r2SCAN+rVV10 run on Na₂HgO₂ [I4/mmm, #139] finished: density = 6.19 g/cm³, energy above competing phases = -146 meV/atom, cohesive energy = 2.97 eV/atom